DFT results

Q: What does vdW-DF2 give for Ag4PtCu3 [No. 12] (remark: doubtful: it includes the strain energy of another functional's geometry)?
A: The mixing enthalpy with respect to R-3m Pt5Cu3 and R-3m Ag5Cu3 is -0.221 meV per atom.